Simulation summary

With DFT (r2SCAN), we obtain for In₅CrTi (Cmmm) a maximum atomic magnetic moment μ_max of 3.72 μB, a saturation magnetisation μ_0M_s of 0.00 T, an absolute value of the spin polarization at E_F of 0.00 % and an energy gain of the FM state over the most stable alternative spin configuration of -87 meV per magnetic atom.
Calculations on Cu₆AgO₈ (Pmn2₁) with DFT (r2SCAN) (remark: the magnetic order is undecided) yield a maximum atomic magnetic moment μ_max of 0.51 μB, a saturation magnetisation μ_0M_s of 0.07 T, an absolute value of the spin polarization at E_F of 74 % and an energy gain of the FM state over the most stable alternative spin configuration of -14 meV per magnetic atom.
With DFT (r2SCAN), we obtain for FeBa₃Si₂O₈ (C2/m) a maximum atomic magnetic moment μ_max of 3.39 μB and a saturation magnetisation μ_0M_s of 0.00 T.
With DFT (r2SCAN), we obtain for LaYCo (Immm) (remark: the magnetic order is undecided) a maximum atomic magnetic moment μ_max of 1.00 μB, a saturation magnetisation μ_0M_s of 0.00 T, an absolute value of the spin polarization at E_F of 0.00 % and an energy gain of the FM state over the most stable alternative spin configuration of -3 meV per magnetic atom.
With r²SCAN+U, we obtain for Ni4V9O27 (P-1) (remark: the magnetic order is undecided) a maximum atomic magnetic moment μ_max of 1.66 μB, a saturation magnetisation μ_0M_s of 0.19 T and an energy gain of the FM state over the most stable alternative spin configuration of 0.0 meV per magnetic atom.
Calculations on V₂TiN₃ (C2/m) with DFT (r2SCAN) yield a maximum atomic magnetic moment μ_max of 1.38 μB, a saturation magnetisation μ_0M_s of 0.00 T and an absolute value of the spin polarization at E_F of 0.00 %.
With r²SCAN+U, we obtain for La2MnTiO6 (P21/c) a maximum atomic magnetic moment μ_max of 4.18 μB, a saturation magnetisation μ_0M_s of 0.00 T and an energy gain of the FM state over the most stable alternative spin configuration of -3 meV per magnetic atom.
With DFT (r2SCAN), we obtain for Ti₂MnN₃ (P-3m1) a maximum atomic magnetic moment μ_max of 3.46 μB, a saturation magnetisation μ_0M_s of 0.00 T, an absolute value of the spin polarization at E_F of 0.00 % and an energy gain of the FM state over the most stable alternative spin configuration of -55 meV per magnetic atom.
Calculations on Ni5Be4Te (P4/nmm) with DFT (r2SCAN) (remark: the magnetic order is undecided) yield a maximum atomic magnetic moment μ_max of 0.13 μB, a saturation magnetisation μ_0M_s of 0.02 T, an absolute value of the spin polarization at E_F of 1 % and an energy gain of the FM state over the most stable alternative spin configuration of -1 meV per magnetic atom.
Calculations on Ba2Y8Fe13 (P-3m1) with DFT (r2SCAN) yield a maximum atomic magnetic moment μ_max of 2.77 μB, a saturation magnetisation μ_0M_s of 0.52 T, an absolute value of the spin polarization at E_F of 53 % and an energy gain of the FM state over the most stable alternative spin configuration of 9 meV per magnetic atom.
With DFT (r2SCAN), we obtain for Gd3YO6 (R-3) a maximum atomic magnetic moment μ_max of 6.84 μB, a saturation magnetisation μ_0M_s of 0.00 T and an energy gain of the FM state over the most stable alternative spin configuration of -4 meV per magnetic atom.
Calculations on Ni₅O₈ (R-3m) with r²SCAN+U+rVV10 yield a maximum atomic magnetic moment μ_max of 1.67 μB, a saturation magnetisation μ_0M_s of 0.00 T and an energy gain of the FM state over the most stable alternative spin configuration of -111 meV per magnetic atom.
Calculations on Al₂Fe₆Zr₃Hf (P3m1) with DFT (r2SCAN) yield a maximum atomic magnetic moment μ_max of 2.31 μB, a saturation magnetisation μ_0M_s of 0.00 T, an absolute value of the spin polarization at E_F of 0.00 % and an energy gain of the FM state over the most stable alternative spin configuration of -13 meV per magnetic atom.
Calculations on Sr6Mn2TiGe3O18 (Pmmm) with DFT (r2SCAN) yield a maximum atomic magnetic moment μ_max of 2.41 μB and an energy gain of the FM state over the most stable alternative spin configuration of -49.7 meV per magnetic atom.
With DFT (r2SCAN), we obtain for ZnCoFe₁₀ (P4/mmm) a maximum atomic magnetic moment μ_max of 2.91 μB, a saturation magnetisation μ_0M_s of 2.33 T, an absolute value of the spin polarization at E_F of 52 % and an energy gain of the FM state over the most stable alternative spin configuration of 20 meV per magnetic atom.
Calculations on Ga₂RhNiPa (P4/nmm) with DFT (r2SCAN) (remark: the magnetic order is undecided) yield a maximum atomic magnetic moment μ_max of 0.47 μB, a saturation magnetisation μ_0M_s of 0.10 T, an absolute value of the spin polarization at E_F of 2 % and an energy gain of the FM state over the most stable alternative spin configuration of 1 meV per magnetic atom.
With DFT (r2SCAN), we obtain for Mn₂LiSi₂Te₆ (P312) a maximum atomic magnetic moment μ_max of 4.39 μB, a saturation magnetisation μ_0M_s of 0.35 T, an absolute value of the spin polarization at E_F of 91 % and an energy gain of the FM state over the most stable alternative spin configuration of 47 meV per magnetic atom.
With r²SCAN+U, we obtain for CaY8Mn7O24 (P-1) a maximum atomic magnetic moment μ_max of 3.37 μB, a saturation magnetisation μ_0M_s of 0.68 T and an energy gain of the FM state over the most stable alternative spin configuration of 6 meV per magnetic atom.
Calculations on Ti2Fe4BeAl (P4/mmm) with DFT (r2SCAN) yield a maximum atomic magnetic moment μ_max of 2.15 μB, a saturation magnetisation μ_0M_s of 0.68 T and an absolute value of the spin polarization at E_F of 20 %.
Calculations on Mo₆IrScO₁₆ (Immm) with r²SCAN+U (remark: the magnetic order is undecided) yield a maximum atomic magnetic moment μ_max of 1.27 μB, a saturation magnetisation μ_0M_s of 0.42 T and an absolute value of the spin polarization at E_F of 100 %.
With DFT (r2SCAN), we obtain for ZrEu₄N₄ (R-3m) a maximum atomic magnetic moment μ_max of 6.47 μB, a saturation magnetisation μ_0M_s of 0.00 T, an absolute value of the spin polarization at E_F of 0.00 % and an energy gain of the FM state over the most stable alternative spin configuration of -11 meV per magnetic atom.
With DFT (r2SCAN), we obtain for pyrite-type RhO₂ a maximum atomic magnetic moment μ_max of 0.34 μB, a saturation magnetisation μ_0M_s of 0.33 T, an absolute value of the spin polarization at E_F of 30 % and an energy gain of the FM state over the most stable alternative spin configuration of 30 meV per magnetic atom.
Calculations on beta′-RuNb with DFT (r2SCAN) yield a maximum atomic magnetic moment μ_max of 0.37 μB, a saturation magnetisation μ_0M_s of 0.15 T, an absolute value of the spin polarization at E_F of 34 % and an energy gain of the FM state over the most stable alternative spin configuration of 6 meV per magnetic atom.
With r²SCAN+U, we obtain for VSiO(PO4)2 (P-1) (remark: the magnetic order is undecided) a maximum atomic magnetic moment μ_max of 0.71 μB, a saturation magnetisation μ_0M_s of 0.00 T and an energy gain of the FM state over the most stable alternative spin configuration of 0.0 meV per magnetic atom.